First-principles data

Q: What does DFT (PBEsol) give for HfTiZr2O8 (hafnium titanium zirconium oxide) (P-42m, no. 111) (remark: doubtful)?
A: The hole mass (harmonic mean over directions) is 2.276 m_e.

Task: estimate the PET-OMat-S+D3(BJ) (machine-learned potential) result for CdCl2 (cadmium chloride) (R-3m, no. 166) (+1.5% [1-100] uniaxial strain).
Answer: lowest optical phonon at the zone centre (negative if imaginary) 124.2 cm⁻¹

Q: What does DFT (PBEsol) give for 4H-zinc sulfide (P63mc, no. 186) (relaxed from P63mc)?
A: The bulk modulus is 79 GPa.
In experiments on ZnS (sphalerite, F-43m), the bulk modulus is 76.9 GPa.

Q: What does DFT (PBE) give for the Ag-Cu-Sn compound Ag11CuSn4 (Pm, no. 6) (-3% (001) biaxial strain, out-of-plane dimension fixed)?
A: The mean distance to the nearest neighbour is 2.873 Å, the shortest distance from Ag to its first shell of neighbours is 2.830 Å and the longest distance from Ag to its first shell of neighbours is 3.131 Å.

Task: estimate the DFT (PBE) result for AlPbGeH (P3m1, no. 156).
Answer: volume 19.5 Å³/atom

Q: What does DFT (PBEsol) give for ordered Si0.5Sn0.5 (R-3m, no. 166)?
A: The elastic constant C13 is 40.64 GPa, the elastic constant C33 is 114.1 GPa, the elastic constant C44 is 22.87 GPa, the Poisson's ratio (Hill average) is 0.331, the Vickers hardness (empirical estimate) is 3.070 GPa and the longitudinal speed of sound in a polycrystal is 4.196 km/s.

Task: estimate the DFT (PBEsol) result for ordered Ge0.5Sn0.5O2 (Cmmm, no. 65).
Answer: volume 10.8 Å³/atom

Task: estimate the PBE+D3(BJ) result for ZrSnSe4 (zirconium tin selenide) (P2/m, no. 10) (cell parameters taken from ZrPtSe4).
Answer: density of states within about 0.2 eV of the Fermi level 0.125 states/eV per atom

Task: estimate the r2SCAN meta-GGA result for WSe3 (tungsten triselenide) (P-421m, no. 113) (-0.8% isotropic strain within the (001) plane).
Answer: calculated smallest direct gap 0.514 eV

Q: What does DFT (PBE) give for Ba2SrZr3O9 (barium strontium zirconium oxide) (Amm2, no. 38)?
A: The calculated smallest direct gap is 3.465 eV.

Q: What does r2SCAN meta-GGA give for the Fe-Pt compound FePt2 (I4/mmm, no. 139)?
A: The density of states within about 0.2 eV of the Fermi level is 0.568 states/eV per atom, the mean Fermi velocity is 6.164 10⁵ m/s, the spin polarisation near the Fermi level is -42.21 % and the largest spin moment on one atom is 3.334 μB.

Q: What does DFT (PBEsol) give for ordered Cd0.25Zn0.75S (P3m1, no. 156) (uniaxial ε_[1-100] = +2.4%, ε⊥ = 0)?
A: The mean distance to the nearest neighbour is 2.352 Å, the shortest distance from S to its first shell of neighbours is 2.321 Å and the longest distance from S to its first shell of neighbours is 2.521 Å.